{"formula": "bare Co(0001)", "case": "surface Co atom (bonded to 9 Co, and to C of the adsorbate; 0.1 Å above the adsorbate-free surface's top heavy atom; one of 3 alike) beside reacted COS (split into CO (on Co) and S (on Co)), coverage 1.19 per nm²", "xc": "r²SCAN+rVV10", "remark": "other products may be lower", "minimum bond distance r_min(Co–Co) [Å]": 2.45, "Co-Co bond length (max) [Å]": 2.49, "surface–adsorbate Co–C bond length [Å]": 1.96}